Computed values

According to vdW-DF2, In2SbBi (P4mm) (remark: doubtful: it includes the strain energy of another functional's geometry) has a ΔHf of 0.23 eV atom⁻¹.
According to SevenNet-l3i5+D3(BJ) (machine-learned potential), trigonal ordered Cd0.75Hg0.25Se0.5Te0.5 (P3m1) has a ΔHf of -0.37 eV atom⁻¹.
According to r2SCAN+rVV10, LaB6 (Pm-3m) has a ΔHf of -0.63 eV atom⁻¹. When it is measured, the formation enthalpy is -400.4 kJ/mol, or -0.5928 eV/atom (298 K, solution calorimetry in Pt).
At the DFT (r2SCAN) level, rhombohedral ScInO3 (R-3) (remark: doubtful: it includes the strain energy of another functional's geometry) shows a ΔHf of -2.76 eV atom⁻¹.
According to PBE+D3(BJ), WMoSe4 (P-6m2) has a ΔHf of -0.62 eV atom⁻¹.
According to DFT-PBEsol, tetragonal CaLiBi (P4/nmm) has a ΔHf of -0.83 eV atom⁻¹.
According to DFT-PBE, TaRuO4 (P21/c) has a ΔHf of -1.80 eV atom⁻¹.
At the DFT-PBEsol level, monoclinic Ni3CdGe4O8 (Pm) (remark: not the ground state; doubtful: it includes the strain energy of another functional's geometry) shows a ΔHf of -0.82 eV atom⁻¹.